Computed values

Formula  Method  Remark  Result
Nb-doped WS$_2$ (10^20.4 cm⁻³) grown at 950 °C with an anion share of 0.85  HSE06 defect energies with mass action  an upper limit  log10 of the compensating charge per cm³ 12
Ga-doped Ge (10^20 cm⁻³) grown at 850 °C  VASP (PBEsol)  an upper limit  log10 of the compensating charge per cm³ 12
Na-doped Cu$_2$O (10^18 cm⁻³) grown at 1030 °C with an anion share of 0.8  HSE06 defect energies in mass-action equilibrium  -  log10 of the compensating charge per cm³ 15.05
Zn-doped CuGaO$_2$ (10^18.5 cm⁻³) grown at 700 °C with an anion share of 1 and a Cu share of 0.5  Ours   (r2SCAN)  -  log10 of the compensating charge per cm³ 13.47; supersaturation -0.413 eV